Calculated properties

Q: What does r2SCAN+rVV10//rev-vdW-DF2 give for an adlayer of NH2 on Al-terminated Ni2Al3(10-11) (1.21 nm² cell) (remark: not checked against measurements; the surface itself rearranges; at best metastable in rev-vdW-DF2; may be far too high, as forms that rebuild the surface were set aside)?
A: The adsorbate formation energy averaged over the layer, 14.1 nm⁻², with chemical potentials set by NH₃(g) and H₂(g) is -0.58 eV.

Q: What does optB88-vdW//rev-vdW-DF2 give for a N(CH₃)₂ overlayer on the Al/Cu-terminated θ-CuAl₂(101) surface (periodic surface cell of 1.41 square nanometres) (remark: not checked against measurements; the surface itself rearranges)?
A: The Ē_f per adsorbate (θ = 5.0 nm⁻², zero of energy: CH₄(g), NH₃(g), H₂(g)) is 1.09 eV and the Ē_f per adsorbate (θ = 5.7 nm⁻², zero of energy: CH₄(g), NH₃(g), H₂(g)) is 1.33 eV.

Task: estimate the rev-vdW-DF2 result for Al-terminated D023-ZrAl₃(110) covered by a CN adlayer (periodic surface cell of 1.47 square nanometres) (remark: not checked against measurements).
Answer: Ē_f per adsorbate (θ = 0.7 nm⁻², zero of energy: CH₄(g), NH₃(g), H₂(g)) 1.96 eV and Ē_f per adsorbate (θ = 2.7 nm⁻², zero of energy: CH₄(g), NH₃(g), H₂(g)) 1.96 eV

Task: estimate the optB88-vdW//rev-vdW-DF2 result for η2-CuAl(001) (Al/Cu-terminated, axes b < c < a) with an adlayer of Si atoms (periodic surface cell of 1.23 square nanometres) (remark: not checked against measurements; at best metastable in rev-vdW-DF2).
Answer: adsorbate formation energy averaged over the layer, 16.2 nm⁻², with chemical potentials set by SiH₄(g) and H₂(g) 0.13 eV and adsorbate formation energy averaged over the layer, 17.0 nm⁻², with chemical potentials set by SiH₄(g) and H₂(g) 0.15 eV

Task: estimate the rev-vdW-DF2 result for an adlayer of atomic F on Al/Ru-terminated RuAl(110) (1.01 nm² cell) (remark: not checked against measurements).
Answer: integral formation energy per adsorbate at 1.0 nm⁻², referred to gaseous F₂ -3.59 eV, integral formation energy per adsorbate at 3.9 nm⁻², referred to gaseous F₂ -3.62 eV, integral formation energy per adsorbate at 5.9 nm⁻², referred to gaseous F₂ -3.64 eV, integral formation energy per adsorbate at 7.9 nm⁻², referred to gaseous F₂ -3.60 eV and integral formation energy per adsorbate at 9.9 nm⁻², referred to gaseous F₂ -3.58 eV

Task: estimate the r2SCAN+rVV10//rev-vdW-DF2 result for an adlayer of TiCp on Si/Ti-terminated C54-TiSi2(131) (axes a < b < c) (periodic surface cell of 1.84 square nanometres) (remark: not checked against measurements; may be too high, as it was run without spin).
Answer: E_form per adsorbate (mean, 2.7 nm⁻², reference states Ti(s), CH₄(g), H₂(g)) 3.89 eV, E_form per adsorbate (mean, 3.3 nm⁻², reference states Ti(s), CH₄(g), H₂(g)) 4.11 eV, E_form per adsorbate (mean, 3.8 nm⁻², reference states Ti(s), CH₄(g), H₂(g)) 4.29 eV, E_form per adsorbate (mean, 4.3 nm⁻², reference states Ti(s), CH₄(g), H₂(g)) 4.58 eV and E_form per adsorbate (mean, 5.4 nm⁻², reference states Ti(s), CH₄(g), H₂(g)) 5.07 eV